Calculated properties

DFT-r2SCAN run on TaNbMo6 in P4/mmm, 1 + 1 superlattice finished: volume per atom = 16.2 Å3/atom
DFT-r2SCAN run on SSc4SeZn2 in C2/m, No. 12, superlattice period 2 + 2 finished: electronic density of states near the Fermi level (within about 0.4 eV) = 0.594 states/eV per atom